GaN(10-10), with one F on each top Ga and one H on each top N, after replacing 2.0 N per nm² by 3 F each, reaction N(surface) + 3 HF(g) → 3 F(surface) + NH3(g), 0.99 nm² cell; r²SCAN+rVV10 (remark: not checked against measurements; a rebuilt layer, which a real surface needn't reach); mean differential reaction energy over the range from zero to this coverage: -1.59 eV; average ΔE of reaction over the coverage range from 1.0 per nm² to the present coverage: -2.17 eV
β-Si$_{3}$N$_{4}$ (0001) surface without adsorbates, Si atom (bonded to H and 3 Cl, and to N of the surface) of intact adsorbed SiHCl3, surface concentration Γ = 0.67 nm⁻²; r²SCAN ΔSCF on r²SCAN+rVV10 geometries (remark: not checked against measurements; the surface is metastable, as it has a lower form; at best metastable, as a reacted form is lower; less sure, as electrons probably drifted into a level that the hole pulls down); Si 2p3/2 XPS chemical shift with respect to Si bound to H and 3 Cl in gas-phase SiHCl$_{3}$: -0.14 eV; core-hole screening (final-state) term of the Si 2p3/2 shift relative to Si bonded to H and 3 Cl in gaseous SiHCl$_{3}$: -1.70 eV
reaction Ni(CH3C(CH2)CH3)Cl* → NiCl* + CH3C(CH2)CH3* on Al-terminated Ni2Al3(10-11); harmonic transition-state theory on RPBE//rev-vdW-DF2; log₁₀ of the forward rate constant k$_{f}$ (s⁻¹) at 200 °C: 8.6; log₁₀ of the forward rate constant k$_{f}$ (s⁻¹) at 300 °C: 9.6; log₁₀ of the forward rate constant k$_{f}$ (s⁻¹) at 400 °C: 10.3; log10 of the site-normalized backward rate constant in s⁻¹ at unit coverages, 300 °C: 7.0
H-saturated Ge(100)-(2×1) dimer surface, one H per dimer atom, reaction Ge-H* + ZrCl4 → Ge-Cl* + ZrHCl3 (ligand's swap with surface hydrogen), 1.28 nm² simulation cell; transition-state theory on HSE06-D3(BJ)//r²SCAN+rVV10 (remark: not checked against measurements; the products lie above the transition state); log10 of the rate constant in s⁻¹ from the adsorbed state at 300 °C: 1.8; log10 of the rate constant in s⁻¹ from the adsorbed state at 400 °C: 3.3